{"compound": "CsGeBrI₂", "space_group": "P4/mmm, No. 123", "system": "using the CsGeClI₂ cell parameters", "method": "GGA-PBEsol", "lowest optical phonon at the zone centre (negative if imaginary) [cm⁻¹]": -70.66}